DFT results

ferroelectric LiTaO3 (space group R3c, rhombohedral), +1% axial strain in the [1-100] direction by PBEsol (remark: doubtful) → CBM effective mass 0.94 m_0
Sn2TeO5 (space group P-421c, tetragonal) by SevenNet-0 (machine-learned potential) → single-crystal elastic constant C44 11.45 GPa, ν_VRH 0.187, longitudinal sound velocity vl (polycrystalline) 2.367 km s⁻¹, speed of sound (shear waves, polycrystal) 1.469 km s⁻¹, Debye temperature ΘD from the average sound velocity 184.2 K
platinum indium germanide (Pt5InGe) (space group P4/mmm, tetragonal), biaxially strained by +0.75% in the (001) plane by r2SCAN-L → electronic density of states near the Fermi level (within about 0.2 eV) 0.482 states/eV per atom
strontium platinum silver arsenide (Sr2Pt4AgAs3) (space group P-4m2, tetragonal) by PET-MAD-S 1.6 (machine-learned potential) → enthalpy of formation -0.74 eV/atom
AgH2OCl (space group Pmma) by PBEsol → bulk modulus B 37 GPa
SbOBr (space group P4/nmm), +4.5% biaxial strain in the (001) plane by HSE06+D3 → theoretical minimum direct energy gap 2.426 eV, mh* (harmonic average over directions) 0.810 m_0, ΔE vs. the undeformed cell 39.06 meV/atom, mean in-plane normal stress in the tension-positive convention 6.567 GPa
intermetallic MgZrNi4 (space group F-43m, cubic) by PBEsol → enthalpy of formation -0.43 eV/atom
titanium ruthenium carbide (Ti2RuC) (space group P63/mmc, hexagonal) by PBEsol → ρ_calc 7.046 g/cm3, mean distance to the closest neighbouring atom 2.237 Å, cell length a 2.954 Å, c lattice constant 13.03 Å, average of the 12 shortest interatomic distances from the Ru site 2.805 Å